Computed values

| crystal | symmetry | method | result |
|---|---|---|---|
| Ca-Pt-Ga compound Ca<sub>2</sub>PtGa<sub>6</sub> | P-3m1 | DFT (r2SCAN) | interband ε2 (0.5 eV) 77; interband ε2 (0.75 eV) 57; interband ε2 (1 eV) 54; interband ε2 (1.25 eV) 43; interband ε2 (1.5 eV) 37; interband ε2 (2 eV) 19 |
| rubidium calcium magnesium chloride (Rb<sub>3</sub>Ca<sub>2</sub>MgCl<sub>9</sub>) | P-3m1 | r2SCAN+rVV10 | mean Bader basin volume (Rb) 29.9 Å³; mean Bader basin volume (Ca) 12.4 Å³; mean Bader basin volume (Mg) 5.4 Å³; mean Bader basin volume (Cl) 33.6 Å³ |